Simulation summary

Boltzmann equation in PET-MAD, on a structure that the potential relaxed and DFT didn't predicts that Na2TlYO4 (P2/c) (temperature: 300) has a Tr(κ_L)/3 at 300 K (BTE, ML interatomic potential) of 3.12 W m⁻¹ K⁻¹, a maximum directional lattice thermal conductivity κ_lat at T = 300 K (BTE with MLIP force constants) of 3.94 W m⁻¹ K⁻¹, a min. principal κ_L (300 K, BTE, MLIP) of 2.63 W m⁻¹ K⁻¹, a κ_L,max/κ_L,min at 300 K (MLIP, BTE) of 1.50, a Tr(κ_L)/3 of the isotope-pure crystal at 300 K from the phonon Boltzmann equation with an ML interatomic potential of 3.13 W m⁻¹ K⁻¹ and an avg. phonon linewidth/frequency (300 K, BTE, ML potential) of 3.4 %.